Bi3Ni3Ti2Na [Imm2] was studied in r²SCAN, where its heat of formation equals -0.3 eV per atom.
ZnWN2 [P63/mmc] was studied in HSE, where its heat of formation equals -0.3 eV per atom.
BiCaRa [I4/mmm] was studied in r²SCAN+rVV10, where its mass density equals 6.42 g/cm^3, its atomization energy per atom equals 3.11 eV per atom and its D(EF) equals 0.142 per eV per atom.
Within r²SCAN, Ti3Zr4GeO16 [P1] is found to have a mass density of 5.37 g/cm^3 and an atomization energy per atom of 6.92 eV per atom.
Mg5SrSb4 [P-3m1] was studied in r²SCAN+rVV10, where its mh* along the heaviest direction equals 0.92 m_0, its splitting between the top two valence bands at the VBM equals 0.23 eV, its minimum energy separation to the next conduction band for states near the CBM equals 0.28 eV, its smallest separation ΔE_min to the next band for near-edge hole states equals 0.14 eV and its electron DOS effective mass m*_DOS (limited) equals 1.40 m_0.
Within r²SCAN, NiBa2H6 [C2/m] is found to have a heat of formation of -0.5 eV per atom.
RhSeCl [P63mc] was studied in r²SCAN+rVV10, where its heat of formation equals -0.8 eV per atom.
anti-Ruddlesden-Popper Na4OI2 was studied in r²SCAN+rVV10, where its mass density equals 3.58 g/cm^3, its E_hull (compound itself excluded from the hull) equals -6 meV atom⁻¹ and its atomization energy per atom equals 2.93 eV per atom.